Calculated properties

- trigonal InGaAlAs3 [P3m1]: PBEsol computed smallest direct gap 0.162 eV